[PBEsol] VOCl, isolated sheet, -1.2% equibiaxial in-plane strain: mean distance to the nearest neighbour = 2.067 Å, height between the outermost atoms = 5.052 Å, shortest distance from Cl to its first shell of neighbours = 2.332 Å, longest distance from Cl to its first shell of neighbours = 2.332 Å